Computed values

We ran r2SCAN-L on a neutral Sn interstitial in Zr6FeSn2 (No. 189) (27 atoms per supercell, pure elements as reference) (remark: doubtful: it includes the strain energy of another functional's geometry) and found that its formation energy is 2.19 eV.